First-principles data

compound, symmetry, case, method, result
monoclinic Be2CdS3, "Cc, #9", keeping the MgBe2S3 lattice, HSE06+BSE, reflectance at 589 nm 19.40 %; refractive index at 589 nm 2.574
Nb2Au, I4/mcm, -, WC, reflectance at 589 nm 58.99 %; refractive index at 589 nm 3.249; extinction coefficient at 589 nm 3.693; refractive index at 193 nm 1.755; extinction coefficient at 193 nm 1.729